Simulation summary

(101̄0) surface of GaN with one OH bonded to each surface Ga and one H bonded to each surface N, recoil ejection of NH from the surface, kick along the outward normal to the group NH as a whole, which has 3 N-Ga bonds to the surface and whose N lies 2.22 Å below the highest atom, 0.99 nm² cell at 0 K, one trajectory after a recoil of 8.318 eV by r2SCAN molecular dynamics -> m(NH) within the atomic spheres at t = 108.05 fs 1.25 μ_B, m(NH) within the atomic spheres at t = 131.03 fs 1.25 μ_B, m(NH) within the atomic spheres at t = 149.52 fs 1.27 μ_B, m(NH) within the atomic spheres at t = 168.84 fs 1.27 μ_B, m(NH) within the atomic spheres at t = 187.89 fs 1.26 μ_B